Simulation summary

HISS gives H interstitial near the interfaces of HfO₂ on SiO₂ on Si(001) (2.0 Å into the amorphous HfO2 from interface 3, the second interface of SiO2 with HfO2, bonded to 1 O at charge +1, bonded to 2 Hf at charge -1, Fermi level at the VBM of Si, against H2 molecules) (remark: one site in one model; not checked against measurements) a defect formation energy in charge state +1 of -0.24 eV. optB88-vdW//rev-vdW-DF2 predicts that SiH₂N(CH₃)₂* on tetragonal MoSi₂(110) (Mo/Si termination) (remark: the same calculation in rev-vdW-DF2 missed its lab check) has a ΔEf [CH₄(g)/NH₃(g)/SiH₄(g)/H₂(g) reference] of -0.01 eV.